Relaxed structures from a DFT study of Mo on Si's site at the Frank partial of interstitial type in Si (Fd-3m)

They can include metastable forms and reference structures, such as a clean host or a free molecule. Learned potentials proposed many of the starting structures, and made any amorphous part.

The defect in the dipole's cell (MoSi623, charge -2), relaxed in r2SCAN:
624
Lattice="20.0514 -20.3168 -0.0005 20.2121 20.3168 -0.0013 0 0 15.3992" pbc="T T T"
Si 25.351 -12.397 0.019
Si 18.641 -9.751 0.02
Si 14.108 -9.141 0.01
Si 20.894 -9.007 0.038
Si 14.138 -6.75 0.046
Si 30.051 6.452 0.029
Si 25.585 6.756 0.043
Si 18.812 9.026 0.038
Si 25.61 9.151 0.005
Si 21.064 9.768 0.018
Si 14.337 12.408 0.018
Si 16.611 12.985 -0.002
Si 25.371 -10.053 0.054
Si 27.656 -9.525 0.096
Si 27.658 -7.143 0.106
Si 20.927 -6.654 0.076
Si 29.921 -6.566 0.108
Si 23.209 -5.968 0.092
Si 16.371 -5.882 0.067
Si 29.946 -4.174 0.126
Si 23.264 -3.59 0.13
Si 16.392 -3.504 0.117
Si 25.559 -2.884 0.15
Si 11.81 -2.799 0.121
Si 18.67 -2.731 0.124
Si 21.056 2.746 0.124
Si 27.959 2.8 0.146
Si 23.337 3.516 0.114
Si 16.463 3.61 0.136
Si 23.349 5.895 0.066
Si 16.507 5.985 0.096
Si 9.778 6.559 0.128
Si 18.787 6.673 0.076
Si 12.044 7.143 0.114
Si 12.043 9.525 0.094
Si 14.327 10.063 0.055
Si 18.726 -0.361 0.188
Si 21.003 0.375 0.185
Si 14.175 2.902 0.165
Si 9.757 4.163 0.175
Si 25.546 -0.459 0.262
Si 27.843 0.281 0.314
Si 14.184 0.484 0.28
Si 11.923 -0.288 0.427
Mo 30.34 1.543 1.43
Si 8.294 -1.341 1.473
Si 6.006 -1.141 1.6
Si 32.938 1.299 1.597
Si 33.548 -0.955 1.675
Si 5.936 1.121 1.656
Si 3.822 1.95 1.74
Si 37.745 1.98 1.735
Si 22.069 18.346 1.733
Si 19.69 -19.143 1.753
Si 17.543 -15.992 1.84
Si 6.406 -4.781 1.84
Si 8.52 -3.636 1.843
Si 35.684 -1.838 1.756
Si 22.133 16.003 1.836
Si 19.92 19.163 1.753
Si 24.11 -16.067 1.87
Si 19.74 -15.201 1.857
Si 26.438 -13.256 1.942
Si 13.09 -13.123 1.889
Si 19.742 -12.867 1.9
Si 15.273 -12.187 1.899
Si 21.982 -12.14 1.919
Si 15.272 -9.835 1.932
Si 10.808 -9.561 1.897
Si 17.502 -8.997 1.949
Si 10.878 -7.188 1.89
Si 33.31 -4.716 1.887
Si 35.583 -4.168 1.865
Si 31.425 3.645 1.946
Si 6.356 4.735 1.898
Si 33.419 4.89 1.862
Si 28.844 7.177 1.9
Si 22.217 9.025 1.945
Si 28.919 9.56 1.892
Si 24.45 9.87 1.925
Si 17.71 12.165 1.916
Si 24.457 12.232 1.887
Si 19.948 12.888 1.897
Si 26.645 13.205 1.868
Si 13.249 13.271 1.941
Si 19.933 15.222 1.853
Si 28.741 -10.444 2.024
Si 22.013 -9.802 1.959
Si 24.293 -9.172 1.98
Si 31 -7.495 2.023
Si 24.329 -6.803 2.012
Si 17.524 -6.637 1.988
Si 26.616 -6.176 2.032
Si 12.983 -6.006 1.974
Si 19.787 -5.873 2.004
Si 12.983 -3.576 2.036
Si 19.825 -3.511 2.043
Si 15.238 -2.719 2.049
Si 24.492 2.732 2.047
Si 19.9 3.53 2.043
Si 26.751 3.584 2.039
Si 19.932 5.895 2.003
Si 26.736 6.013 1.973
Si 13.114 6.21 2.043
Si 22.197 6.661 1.985
Si 15.395 6.831 2.017
Si 8.692 7.494 2.037
Si 15.418 9.195 1.981
Si 17.694 9.826 1.958
Si 10.957 10.443 2.021
Si 26.687 -3.754 2.063
Si 28.989 -3.092 2.073
Si 22.115 -2.788 2.057
Si 22.152 -0.414 2.114
Si 17.584 0.43 2.12
Si 17.611 2.804 2.063
Si 10.794 3.156 2.135
Si 13.075 3.804 2.08
Si 15.317 -0.328 2.176
Si 24.426 0.34 2.17
Si 28.986 -0.593 2.275
Si 10.877 0.72 2.428
Si 8.82 -0.068 3.335
Si 31.015 0.343 3.364
Si 34.436 1.923 3.412
Si 5.027 -1.936 3.547
Si 32.445 -1.556 3.635
Si 2.869 -1.165 3.647
Si 36.642 1.2 3.605
Si 7.14 1.592 3.576
Si 20.723 -18.344 3.677
Si 36.793 -1.111 3.652
Si 2.814 1.15 3.663
Si 18.883 18.371 3.67
Si 20.818 -16.001 3.776
Si 23.038 -15.266 3.797
Si 16.467 -15.224 3.783
Si 23.071 -12.951 3.841
Si 16.417 -12.897 3.82
Si 18.633 -12.094 3.831
Si 11.951 -10.206 3.828
Si 9.724 -6.537 3.804
Si 5.196 -4.227 3.755
Si 9.747 -4.15 3.791
Si 32.244 -3.861 3.822
Si 7.441 3.876 3.819
Si 29.997 4.137 3.79
Si 34.523 4.211 3.787
Si 30 6.543 3.811
Si 32.106 7.75 3.813
Si 27.764 10.224 3.815
Si 21.066 12.111 3.824
Si 27.818 12.591 3.796
Si 23.285 12.91 3.808
Si 16.613 12.983 3.83
Si 23.237 15.234 3.765
Si 16.625 15.305 3.777
Si 18.848 16.025 3.77
Si 25.353 -12.395 3.867
Si 25.373 -10.05 3.903
Si 18.644 -9.75 3.871
Si 27.658 -9.52 3.943
Si 14.107 -9.135 3.859
Si 20.896 -9.007 3.888
Si 14.137 -6.746 3.896
Si 20.928 -6.655 3.924
Si 23.21 -5.97 3.941
Si 16.371 -5.881 3.917
Si 23.346 5.899 3.914
Si 16.506 5.985 3.945
Si 18.787 6.673 3.925
Si 25.58 6.764 3.892
Si 18.812 9.025 3.885
Si 25.608 9.156 3.852
Si 12.043 9.525 3.943
Si 21.065 9.768 3.866
Si 14.328 10.061 3.903
Si 14.339 12.406 3.862
Si 27.659 -7.137 3.955
Si 29.92 -6.552 3.958
Si 29.939 -4.151 3.989
Si 23.263 -3.596 3.975
Si 16.392 -3.503 3.966
Si 25.556 -2.896 3.996
Si 11.809 -2.799 3.97
Si 18.671 -2.73 3.972
Si 18.727 -0.36 4.035
Si 21.004 0.376 4.029
Si 21.054 2.748 3.971
Si 27.937 2.789 3.957
Si 14.174 2.901 4.014
Si 23.332 3.52 3.962
Si 16.463 3.61 3.985
Si 9.756 4.163 4.025
Si 9.778 6.559 3.978
Si 12.044 7.143 3.964
Si 25.589 -0.487 4.102
Si 14.182 0.483 4.129
Si 27.88 0.281 4.199
Si 11.92 -0.288 4.277
Si 8.293 -1.34 5.324
Si 31.445 1.426 5.441
Si 6.004 -1.143 5.45
Si 33.718 -1.085 5.521
Si 5.934 1.119 5.506
Si 33.723 1.185 5.463
Si 37.72 1.986 5.546
Si 19.672 -19.141 5.58
Si 35.824 -1.93 5.587
Si 3.822 1.95 5.588
Si 22.063 18.348 5.578
Si 19.911 19.162 5.592
Si 24.109 -16.067 5.719
Si 17.555 -15.99 5.698
Si 19.751 -15.204 5.711
Si 13.073 -13.171 5.731
Si 15.255 -12.203 5.746
Si 10.874 -7.182 5.742
Si 6.406 -4.78 5.689
Si 33.336 -4.725 5.742
Si 35.628 -4.232 5.718
Si 8.52 -3.636 5.693
Si 31.207 3.706 5.73
Si 6.356 4.735 5.747
Si 33.315 4.826 5.699
Si 28.842 7.197 5.746
Si 28.911 9.573 5.741
Si 24.457 12.233 5.737
Si 19.95 12.886 5.744
Si 26.644 13.207 5.716
Si 19.935 15.219 5.697
Si 22.134 16.003 5.683
Si 26.438 -13.256 5.792
Si 19.744 -12.87 5.751
Si 21.981 -12.146 5.77
Si 15.265 -9.846 5.78
Si 22.007 -9.809 5.81
Si 10.804 -9.552 5.75
Si 24.284 -9.185 5.831
Si 17.497 -9.003 5.798
Si 17.521 -6.641 5.837
Si 12.982 -6.004 5.824
Si 26.737 6.017 5.818
Si 22.196 6.662 5.835
Si 22.217 9.026 5.794
Si 15.419 9.194 5.829
Si 17.695 9.828 5.804
Si 24.45 9.872 5.775
Si 17.711 12.168 5.758
Si 13.256 13.264 5.787
Si 28.742 -10.441 5.872
Si 31.004 -7.49 5.871
Si 24.311 -6.822 5.864
Si 26.592 -6.207 5.886
Si 19.785 -5.876 5.852
Si 26.635 -3.802 5.918
Si 12.981 -3.575 5.886
Si 19.825 -3.512 5.891
Si 22.115 -2.789 5.903
Si 15.237 -2.719 5.898
Si 24.489 2.733 5.889
Si 17.61 2.804 5.912
Si 19.899 3.531 5.892
Si 26.745 3.586 5.869
Si 13.075 3.803 5.93
Si 19.931 5.895 5.853
Si 13.114 6.209 5.892
Si 15.397 6.83 5.867
Si 8.692 7.495 5.886
Si 10.958 10.446 5.869
Si 28.913 -3.159 5.959
Si 22.156 -0.413 5.952
Si 15.316 -0.327 6.025
Si 24.431 0.339 5.994
Si 17.583 0.43 5.967
Si 10.794 3.155 5.985
Si 28.843 -0.724 6.24
Si 10.872 0.719 6.28
Si 8.813 -0.068 7.188
Si 30.865 0.063 7.202
Si 5.024 -1.94 7.397
Si 32.545 -1.583 7.447
Si 7.128 1.591 7.431
Si 34.665 1.965 7.423
Si 20.709 -18.347 7.517
Si 2.865 -1.167 7.495
Si 36.828 -1.133 7.515
Si 2.803 1.149 7.506
Si 36.807 1.183 7.512
Si 18.913 18.359 7.531
Si 20.823 -16.005 7.629
Si 23.041 -15.27 7.649
Si 16.46 -15.209 7.624
Si 5.199 -4.232 7.608
Si 9.745 -4.147 7.643
Si 29.946 4.19 7.649
Si 34.505 4.255 7.617
Si 27.815 12.597 7.648
Si 23.237 15.233 7.615
Si 16.648 15.278 7.644
Si 18.865 16.014 7.624
Si 23.071 -12.954 7.692
Si 16.418 -12.887 7.667
Si 25.352 -12.398 7.718
Si 18.634 -12.09 7.68
Si 11.951 -10.212 7.675
Si 18.642 -9.749 7.72
Si 14.105 -9.139 7.708
Si 20.893 -9.008 7.737
Si 14.136 -6.748 7.745
Si 9.722 -6.534 7.657
Si 32.254 -3.872 7.663
Si 7.439 3.874 7.669
Si 29.982 6.569 7.673
Si 25.58 6.764 7.741
Si 32.104 7.744 7.656
Si 18.814 9.026 7.734
Si 25.607 9.157 7.703
Si 21.067 9.767 7.717
Si 27.76 10.232 7.669
Si 21.068 12.11 7.674
Si 14.343 12.401 7.712
Si 23.287 12.908 7.659
Si 16.622 12.963 7.687
Si 25.371 -10.054 7.753
Si 27.657 -9.526 7.795
Si 27.658 -7.145 7.807
Si 20.922 -6.657 7.775
Si 29.924 -6.564 7.813
Si 23.202 -5.975 7.791
Si 16.37 -5.883 7.766
Si 29.943 -4.17 7.849
Si 23.249 -3.6 7.828
Si 16.391 -3.504 7.815
Si 25.535 -2.896 7.85
Si 11.809 -2.799 7.822
Si 18.669 -2.731 7.82
Si 21.052 2.748 7.82
Si 27.902 2.81 7.809
Si 23.33 3.518 7.808
Si 16.465 3.61 7.836
Si 23.347 5.899 7.763
Si 16.508 5.985 7.795
Si 9.776 6.558 7.827
Si 18.789 6.674 7.775
Si 12.043 7.141 7.812
Si 12.043 9.523 7.791
Si 14.328 10.057 7.752
Si 18.727 -0.361 7.88
Si 21.004 0.376 7.872
Si 14.176 2.901 7.865
Si 9.754 4.161 7.874
Si 25.528 -0.476 7.959
Si 14.183 0.483 7.978
Si 11.921 -0.288 8.127
Si 27.785 0.292 8.079
Si 8.283 -1.343 9.176
Si 31.374 1.352 9.165
Si 5.994 -1.143 9.303
Si 33.66 1.159 9.307
Si 35.839 -1.938 9.445
Si 33.733 -1.104 9.379
Si 5.914 1.119 9.359
Si 3.794 1.946 9.446
Si 22.075 18.345 9.435
Si 19.73 -19.145 9.462
Si 17.553 -15.984 9.541
Si 6.406 -4.787 9.547
Si 8.517 -3.638 9.546
Si 37.801 1.99 9.452
Si 31.184 3.649 9.527
Si 33.292 4.801 9.544
Si 22.141 16.001 9.536
Si 19.927 19.159 9.455
Si 24.108 -16.072 9.572
Si 19.748 -15.201 9.557
Si 26.436 -13.259 9.642
Si 13.062 -13.189 9.575
Si 19.744 -12.869 9.601
Si 15.246 -12.213 9.594
Si 21.98 -12.146 9.62
Si 15.259 -9.854 9.63
Si 10.804 -9.556 9.599
Si 17.491 -9.008 9.648
Si 10.874 -7.185 9.592
Si 33.335 -4.734 9.589
Si 35.628 -4.24 9.565
Si 6.354 4.731 9.598
Si 28.829 7.214 9.604
Si 22.219 9.025 9.647
Si 28.904 9.582 9.6
Si 24.455 9.868 9.631
Si 17.716 12.157 9.616
Si 24.458 12.23 9.592
Si 19.953 12.882 9.597
Si 26.649 13.196 9.579
Si 13.257 13.257 9.637
Si 19.944 15.215 9.554
Si 28.741 -10.447 9.723
Si 22.005 -9.811 9.659
Si 24.282 -9.188 9.68
Si 31.006 -7.504 9.721
Si 24.306 -6.826 9.713
Si 17.516 -6.646 9.687
Si 26.587 -6.212 9.734
Si 12.981 -6.006 9.675
Si 19.779 -5.88 9.703
Si 12.982 -3.577 9.736
Si 19.816 -3.516 9.742
Si 15.238 -2.72 9.748
Si 24.478 2.732 9.742
Si 19.904 3.532 9.746
Si 26.732 3.587 9.728
Si 19.935 5.897 9.705
Si 26.732 6.018 9.671
Si 13.114 6.209 9.742
Si 22.202 6.661 9.688
Si 15.396 6.829 9.717
Si 8.69 7.49 9.737
Si 15.42 9.192 9.679
Si 17.697 9.821 9.658
Si 10.958 10.436 9.719
Si 26.625 -3.807 9.764
Si 28.903 -3.167 9.802
Si 22.102 -2.793 9.755
Si 22.129 -0.417 9.808
Si 17.587 0.43 9.816
Si 17.613 2.805 9.764
Si 10.794 3.155 9.835
Si 13.075 3.803 9.78
Si 15.319 -0.328 9.874
Si 24.39 0.337 9.855
Si 28.811 -0.732 10.067
Si 10.874 0.719 10.128
Si 8.815 -0.066 11.033
Si 30.843 0.064 11.004
Si 5.019 -1.936 11.254
Si 32.524 -1.585 11.288
Si 7.131 1.592 11.272
Si 34.615 1.95 11.268
Si 20.702 -18.348 11.416
Si 2.858 -1.166 11.359
Si 36.828 -1.133 11.373
Si 2.797 1.149 11.385
Si 36.768 1.181 11.358
Si 18.913 18.36 11.387
Si 20.817 -16.005 11.48
Si 23.037 -15.271 11.498
Si 16.455 -15.215 11.469
Si 23.068 -12.956 11.542
Si 16.413 -12.893 11.513
Si 18.629 -12.094 11.529
Si 11.952 -10.216 11.523
Si 9.724 -6.541 11.51
Si 5.195 -4.227 11.46
Si 9.747 -4.152 11.494
Si 32.25 -3.875 11.506
Si 7.44 3.875 11.519
Si 29.957 4.162 11.464
Si 34.501 4.243 11.455
Si 29.993 6.543 11.506
Si 32.104 7.739 11.502
Si 27.775 10.205 11.546
Si 21.066 12.11 11.529
Si 27.822 12.579 11.515
Si 23.285 12.91 11.512
Si 16.622 12.963 11.538
Si 23.235 15.234 11.471
Si 16.647 15.278 11.494
Si 18.863 16.015 11.473
Si 25.35 -12.4 11.568
Si 25.368 -10.057 11.603
Si 18.639 -9.752 11.569
Si 27.655 -9.529 11.644
Si 14.104 -9.141 11.559
Si 20.89 -9.011 11.587
Si 14.136 -6.75 11.596
Si 20.919 -6.66 11.624
Si 23.198 -5.979 11.641
Si 16.37 -5.883 11.617
Si 27.914 2.784 11.647
Si 23.353 5.899 11.621
Si 16.507 5.985 11.646
Si 18.788 6.674 11.627
Si 25.592 6.756 11.604
Si 18.812 9.027 11.589
Si 25.612 9.149 11.563
Si 12.043 9.521 11.642
Si 21.066 9.767 11.569
Si 14.329 10.055 11.602
Si 14.343 12.398 11.563
Si 27.654 -7.149 11.656
Si 29.921 -6.574 11.656
Si 29.939 -4.184 11.687
Si 23.243 -3.604 11.676
Si 16.392 -3.505 11.667
Si 25.527 -2.904 11.697
Si 11.81 -2.8 11.672
Si 18.669 -2.731 11.674
Si 18.723 -0.36 11.736
Si 20.999 0.377 11.732
Si 21.059 2.748 11.677
Si 14.176 2.901 11.714
Si 23.341 3.52 11.669
Si 16.464 3.61 11.686
Si 9.755 4.16 11.725
Si 9.776 6.557 11.677
Si 12.043 7.14 11.663
Si 25.512 -0.485 11.8
Si 14.185 0.483 11.828
Si 27.765 0.263 11.914
Si 11.923 -0.289 11.975
Si 8.293 -1.34 13.022
Si 31.323 1.316 12.989
Si 6.005 -1.142 13.151
Si 33.704 -1.096 13.227
Si 5.937 1.12 13.209
Si 33.613 1.169 13.17
Si 19.646 -19.142 13.338
Si 35.813 -1.929 13.294
Si 3.825 1.95 13.296
Si 37.686 1.98 13.344
Si 31.208 3.618 13.329
Si 22.055 18.35 13.295
Si 19.9 19.162 13.322
Si 24.109 -16.067 13.421
Si 17.541 -15.992 13.389
Si 19.74 -15.207 13.407
Si 13.062 -13.193 13.42
Si 15.244 -12.214 13.442
Si 10.878 -7.192 13.444
Si 6.406 -4.78 13.393
Si 33.335 -4.733 13.433
Si 35.625 -4.233 13.411
Si 8.52 -3.635 13.394
Si 6.356 4.734 13.447
Si 33.297 4.799 13.384
Si 24.457 12.231 13.44
Si 19.948 12.887 13.45
Si 26.643 13.207 13.424
Si 19.933 15.221 13.41
Si 22.131 16.005 13.389
Si 26.438 -13.256 13.492
Si 19.737 -12.874 13.45
Si 21.974 -12.151 13.47
Si 15.26 -9.855 13.479
Si 22.001 -9.815 13.509
Si 10.808 -9.566 13.451
Si 24.277 -9.194 13.53
Si 17.492 -9.008 13.498
Si 17.519 -6.645 13.538
Si 12.982 -6.008 13.525
Si 26.757 5.998 13.534
Si 22.198 6.66 13.538
Si 28.885 7.126 13.489
Si 22.217 9.025 13.497
Si 15.418 9.195 13.532
Si 28.933 9.525 13.475
Si 17.693 9.83 13.512
Si 24.451 9.869 13.479
Si 17.708 12.169 13.475
Si 13.256 13.259 13.484
Si 28.741 -10.444 13.573
Si 31.006 -7.5 13.571
Si 24.301 -6.833 13.562
Si 26.579 -6.221 13.584
Si 19.782 -5.878 13.554
Si 26.617 -3.822 13.608
Si 12.982 -3.578 13.586
Si 19.822 -3.515 13.594
Si 28.888 -3.195 13.629
Si 22.111 -2.791 13.608
Si 15.238 -2.72 13.599
Si 24.503 2.727 13.603
Si 17.611 2.804 13.614
Si 19.9 3.53 13.596
Si 26.777 3.564 13.58
Si 13.076 3.803 13.63
Si 19.932 5.894 13.555
Si 13.114 6.209 13.592
Si 15.396 6.831 13.568
Si 8.692 7.493 13.587
Si 10.958 10.44 13.569
Si 22.138 -0.416 13.665
Si 15.317 -0.328 13.726
Si 24.405 0.338 13.709
Si 17.584 0.429 13.67
Si 10.795 3.155 13.685
Si 28.843 -0.775 13.845
Si 10.878 0.719 13.977
Si 8.822 -0.069 14.884
Si 30.792 0.083 14.889
Si 5.028 -1.936 15.098
Si 32.463 -1.577 15.117
Si 7.143 1.592 15.126
Si 20.721 -18.345 15.238
Si 2.871 -1.164 15.201
Si 36.769 -1.121 15.24
Si 2.812 1.15 15.217
Si 34.388 1.92 15.233
Si 20.817 -16.002 15.328
Si 23.037 -15.267 15.348
Si 16.452 -15.224 15.317
Si 5.196 -4.226 15.307
Si 9.748 -4.151 15.341
Si 32.25 -3.868 15.343
Si 36.605 1.189 15.262
Si 34.496 4.228 15.296
Si 27.819 12.589 15.349
Si 23.236 15.235 15.317
Si 18.846 16.025 15.328
Si 18.867 18.371 15.252
Si 23.069 -12.953 15.391
Si 16.408 -12.897 15.363
Si 18.627 -12.095 15.379
Si 11.956 -10.221 15.375
Si 9.724 -6.538 15.356
Si 7.442 3.877 15.369
Si 30.095 3.994 15.362
Si 32.117 7.729 15.359
Si 27.765 10.221 15.373
Si 21.065 12.111 15.377
Si 23.284 12.91 15.359
Si 16.623 15.307 15.36
